Formula; Symmetry; System; Method; Remark; m_e* [m₀]
Ge2MgS2Te; P-3m1; -; DFT (r2SCAN); -; 0.23
Mg2Pb3S3Se2; Imm2; at 8 GPa; DFT (PBEsol); doubtful: the gap is so narrow that the bands may be inverted; 0.23
Ag1 As1 Na2 S4; #31; at the lattice parameters of AgCu2AsS4; DFT (PBEsol); -; 0.32
AgPbTeF; P4/nmm; -; BEEF-vdW; doubtful; 0.44
F1 Hg1; #139; -; HSEsol; -; 0.40
C10H6Cl2N2S2; P-1; at 4 GPa; HSE06+D3(BJ); -; 0.71
Br3 Cl1 Ge1 Rb2; #71; -; DFT (PBEsol); -; 0.16
As1 Li3 O4; #218; -; DFT (r2SCAN); -; 0.59